* ZrNF [F$\bar{4}$3m]: PET-MAD-S 1.6+D3(BJ) (machine-learned potential) mean atomic volume 11 Å³ per atom